formula  symmetry  system  method  remark  result
hexagonal KLiSO₄  -  neutral Li vacancy (V_Li), 42-atom simulation cell, with respect to the elemental phases  r2SCAN  -  formation enthalpy 5.77 eV
In6AsSb5  P4mm  neutral As-on-Sb antisite (site 2 of 5), 24-atom cell  HISS  -  N(E) within ~0.4 eV of E_F 0.333 states/eV per atom
Zr₆TiC₇  C2/m  Sc replacing Zr (Sc_Zr) (site 1 of 3), substitution level 1/18  HSE06  -  N(E) within ~0.4 eV of E_F 0.126 states/eV per atom
NiAl₂O₄  Fd3̄m  -  r2SCAN  doubtful: the run may have ended in a false, metastable or unconverged electronic or spin state  spin polarisation in the vicinity of the Fermi level -100 %
VPd₃Au₁₂  P4/mmm  Zn replacing Pd (Zn_Pd) (site 2 of 2), substitution level 1/6  r2SCAN  -  energy of substitution -0.10 eV
NbRu₂Pt  P4/mmm  -  r2SCAN  -  lattice parameter a 3.918 Å; lattice constant c 3.848 Å
Ca2Ta2O7  Fd-3m  -  DD-RSH-CAM  -  computed largest spacing between adjacent energy levels near the Fermi level 4.884 eV; computed HOMO-LUMO gap 4.884 eV
La₄BBrCl₄  C2/m  -  PET-MAD-S 1.6 (machine-learned potential)  without LO-TO splitting  highest Γ-point phonon frequency 386 cm⁻¹
Ir5Pt  Cmmm  -  MS-B86bl  -  N(E) within ~0.2 eV of E_F 0.983 states/eV per atom
InGa₂Te₃  Cm  -  r2SCAN+D3(BJ)  -  hole effective mass m_h* harmonically averaged over directions 0.332 m₀
Ru₃Ir₂NiAl₂  P4/mmm  -  optB88-vdW  -  N(E) within ~0.2 eV of E_F 0.722 states/eV per atom
Hf₃Zr₂TaN₆  P3m1  O replacing N (O_N) (site 5 of 6), substitution level 1/24  r2SCAN+rVV10  -  energy of substitution -0.92 eV
ZnO  F-43m  Pd substituting for Zn, 1 in 16  MACE-MPA-0 (machine-learned potential)  -  energy of substitution 4.14 eV
MgCdZn2O4  I-4  neutral Mg vacancy, 32-atom cell  MS0  -  M_tot per cell 2 μB; largest atomic spin magnetic moment 0.407 μB
MgZn3S4  P-43m  Bi substituting for S, 1 in 16  LAK  -  M_tot per cell 1 μB; largest atomic spin magnetic moment 0.523 μB
Tl₂PdBr₄  P4/mmm  neutral Br vacancy (V_Br), cell size N_atoms = 28  r2SCAN  -  M_tot per cell 1 μB; largest atomic spin magnetic moment 0.631 μB